Computed values

formula & system & method & remark & thermochemical threshold energy at 0 K [eV] \\
\hline
gas-phase dissociative ionization e⁻ + PMe2(OSiMe3) → PMe2⁺ + OSiMe3 + 2 e⁻ & - & PBE0-D3(BJ)//ωB97X-D3(BJ) & not checked against measurements & 12.08 \\
gas-phase ion-pair formation e⁻ + AlF3(thf) → AlF3⁻ + THF⁺ + e⁻ & thf: tetrahydrofuran & B2GP-PLYP-D3(BJ)//ωB97X-D3(BJ) & not checked against measurements & 10.10 \\
the gas-phase ion-pair formation e⁻ + Ca(allyl) → Ca⁺ + allyl⁻ + e⁻ & - & r2SCAN-D4//ωB97X-D3(BJ) & not checked against measurements & 7.30 \\
gas-phase ion-pair formation e⁻ + GaH2Me → GaH2⁺ + CH3⁻ + e⁻ & - & r2SCAN-D4//ωB97X-D3(BJ) & not checked against measurements & 10.27 \\
gas-phase reaction e + SbHF → SbH + F⁺ + 2e & - & CCSD(T)//ωB97X-D3(BJ) & not checked against measurements & 21.51 \\
electron-impact ion-pair formation from gas-phase GeFI$_2$ giving GeFI⁺ and I⁻ & - & ωB97M-V//ωB97X-D3(BJ) & not checked against measurements & 7.06 \\
the gas-phase dissociative electron attachment e⁻ + MoCl6 → MoCl5⁻ + Cl & - & B2GP-PLYP-D3(BJ)//ωB97X-D3(BJ) & not checked against measurements & -2.38 \\
gas-phase dissociative ionization e⁻ + SnMe3(NMe2) → SnMe3 + NMe2⁺ + 2 e⁻ & - & PBE0-D3(BJ)//ωB97X-D3(BJ) & not checked against measurements; a ground state's spin is unsure; the ion is taken intact, though it has a lower isomer & 11.25 \\
reaction RhCl(OH)(g) + e⁻ → Rh(OH)(g) + Cl⁻(g) & - & r2SCAN-D4//ωB97X-D3(BJ) & not checked against measurements & 0.15 \\
the gas-phase dissociative ionization e⁻ + InCl2(OPh) → InCl(OPh)⁺ (rearranged) + Cl + 2 e⁻ & - & B2GP-PLYP-D3(BJ)//ωB97X-D3(BJ) & not checked against measurements & 11.11 \\
gas-phase dissociative electron attachment e⁻ + InMe2(nPr) → InMe(nPr) + CH3⁻ & - & CCSD(T)//ωB97X-D3(BJ) & not checked against measurements & 2.66 \\
gas-phase ion-pair formation e⁻ + Zr(allyl)Cl3 → ZrCl3⁻ + allyl⁺ + e⁻ & - & PBE0-D3(BJ)//ωB97X-D3(BJ) & not checked against measurements; a ground state's spin is unsure & 9.58 \\
gas-phase dissociative electron attachment e⁻ + SiMe3(OtBu) → SiMe3⁻ + OtBu & - & B2GP-PLYP-D3(BJ)//ωB97X-D3(BJ) & not checked against measurements & 4.31 \\
the gas-phase dissociative ionization e⁻ + MoMeF4 → MoF4 + CH3⁺ + 2 e⁻ & - & r2SCAN-D4//ωB97X-D3(BJ) & not checked against measurements & 12.09 \\
the gas-phase dissociative ionization e⁻ + SnH3F → SnH2F + H⁺ + 2 e⁻ & - & r2SCAN-D4//ωB97X-D3(BJ) & not checked against measurements & 16.66 \\
gas-phase GaCl$_2$⁺ production via e⁻ + Ga(SiCl$_3$)Cl$_2$ → GaCl$_2$⁺ + SiCl$_3$ + 2e⁻ & - & B2GP-PLYP-D3(BJ)//ωB97X-D3(BJ) & not checked against measurements & 10.99 \\
gas-phase reaction e + SnH(CF$_3$) → Sn(CF$_3$) + H⁺ + 2e & - & CCSD(T)//ωB97X-D3(BJ) & not checked against measurements & 16.20 \\
gas-phase reaction e + SiHFClBr → SiHFCl + Br⁺ + 2e & - & CCSD(T)//ωB97X-D3(BJ) & not checked against measurements & 15.77 \\
gas-phase electron-impact dissociative ionization e + IrCl3(NH2) → IrCl2(NH2)⁺ + Cl + 2e & - & PBE0-D3(BJ)//ωB97X-D3(BJ) & not checked against measurements & 10.93 \\
gas-phase ion-pair formation e⁻ + Rh(EtCp)(C2H4)2 → Rh(C2H4)2⁺ + EtCp⁻ + e⁻ & - & PBE0-D3(BJ)//ωB97X-D3(BJ) & not checked against measurements; a ground state's spin is unsure & 8.62 \\
gas-phase dissociative electron attachment e⁻ + SH(NMe2) → SH⁻ + NMe2 & - & ωB97M-V//ωB97X-D3(BJ) & not checked against measurements & 0.27 \\
electron-induced gas-phase heterolytic cleavage of InCl$_2$(NSi$_2$H$_6$) to InCl$_2$⁻ and NSi$_2$H$_6$⁺ with rearrangement of the cation & - & B2GP-PLYP-D3(BJ)//ωB97X-D3(BJ) & not checked against measurements & 5.68 \\
gas-phase ion-pair process e⁻ + WF$_2$(OH) → WF$_2$⁺ + OH⁻ + e⁻ & - & B2GP-PLYP-D3(BJ)//ωB97X-D3(BJ) & not checked against measurements; a ground state's spin is unsure & 11.15 \\
gas-phase ion-pair process e⁻ + TaO(OH) → TaO⁺ + OH⁻ + e⁻ & - & ωB97M-V//ωB97X-D3(BJ) & not checked against measurements; spin-contaminated & 11.36 \\
the gas-phase dissociative electron attachment e⁻ + InMe(O2CH) → InMe⁻ + O2CH & - & r2SCAN-D4//ωB97X-D3(BJ) & not checked against measurements & 2.64 \\
the gas-phase dissociative electron attachment e⁻ + Zn(nBu) → Zn + nBu⁻ & - & ωB97M-V//ωB97X-D3(BJ) & not checked against measurements & 0.47 \\
ReH$_3$⁺ formation from gas-phase ReH$_4$ (e⁻ + ReH$_4$ → ReH$_3$⁺ + H + 2e⁻) & - & ωB97M-V//ωB97X-D3(BJ) & not checked against measurements & 10.55 \\
gas-phase dissociative electron attachment e⁻ + AsMe2(NHMe) → AsMe(NHMe) + CH3⁻ & - & CCSD(T)//ωB97X-D3(BJ) & not checked against measurements & 2.57 \\
the gas-phase dissociative electron attachment e⁻ + GaMe2(SH) → GaMe2⁻ + SH & - & CCSD(T)//ωB97X-D3(BJ) & not checked against measurements & 2.80 \\
ion-pair production in the gas phase (e + Ni(CO)$_2$(NH$_3$) → NH$_3$⁺ + Ni(CO)$_2$⁻ + e) & - & r2SCAN-D4//ωB97X-D3(BJ) & not checked against measurements; the double hybrid and the other functionals disagree & 10.27 \\
gas-phase dissociative electron attachment e⁻ + InMe2(OiPr) → InMe2 + OiPr⁻ & - & r2SCAN-D4//ωB97X-D3(BJ) & not checked against measurements & 1.58 \\
reaction OsH$_4$(g) + e⁻ → OsH$_3$(g) + H⁻(g) & - & CCSD(T)//ωB97X-D3(BJ) & not checked against measurements & 2.26 \\